Compound	Space group	Method	Formation energy [eV atom⁻¹]	expt.
Na12Cd6Te11	Cm, #8	r2SCAN+rVV10	-0.81	-
TlInS2	R-3m	r²SCAN	-0.70	-
4H-ZnS	P63mc	r²SCAN	-0.98	ZnS (phase not stated): formation enthalpy = -205.6 kJ/mol (298 K)
V2SiO4	Fd-3m, #227	r²SCAN	-2.63	-
Hf3Zn3N	Fd-3m, #227	r²SCAN	-0.80	-
ZnIn4Al2SiP8	P2	r2SCAN+rVV10	-0.43	-
PdOsO4	Cmmm, #65	r²SCAN	-0.87	-
Bi2MgO6	P-31m, #162	r²SCAN	-1.28	-
Ca2GeO4	Pbam, #55	HSE	-2.50	-
Ta8N13	Pmm2, #25	r²SCAN	-1.24	-
Zn16In2O19	Immm, #71	r²SCAN	-1.59	-
CoB2	Pmmn	r²SCAN	-0.05	-